{"formula": "L12-ordered Au3Cu (111) surface", "case": "d_slab = 4.6 Å", "xc": "SCAN", "density of states within about 0.2 eV of the Fermi level [states/eV per atom]": 0.301}
{"formula": "L11 PtAg", "sg": "R-3m", "case": "(11-20) surface, 5.6 Å film", "xc": "PBE", "remark": "doubtful", "density of states within about 0.2 eV of the Fermi level [states/eV per atom]": 0.565}